Simulation summary

formula, symmetry, case, functional, result
ordered CuGeS₀.₅Te₁.₅, R3m, -, r²SCAN, lowest optical phonon frequency at Γ (imaginary shown as negative) -96.93 cm⁻¹
HfAgPtPd, Pmmm, -, r²SCAN, density of states within about 0.2 eV of the Fermi energy 0.768 states/eV per atom; mean Fermi velocity ⟨v_F⟩ 3.522 10⁵ m/s; intraband plasma frequency ω_p (isotropic average) 4.503 eV; ⟨ρλ⟩ (orientational average) 11.15 10⁻¹⁶ Ω m²
Sr₂NiCuAs₂, P-6m2, on the lattice of Sr2NiCuP2, GGA-PBEsol, density of states within about 0.2 eV of the Fermi energy 0.345 states/eV per atom; intraband plasma frequency ω_p (isotropic average) 3.558 eV; in-plane Drude plasma frequency 4.351 eV; ⟨ρλ⟩ (orientational average) 25.44 10⁻¹⁶ Ω m²; product of resistivity and electron mean free path in the ab plane 17.26 10⁻¹⁶ Ω m²
ordered Sc₀.₂₅Ga₀.₅Al₀.₂₅N, I-4, -, r²SCAN, lattice parameter along the a axis 4.558 angstrom; lattice parameter c 9.127 angstrom; mass density 4.684 g/cm³; mean nearest-neighbor separation 1.940 angstrom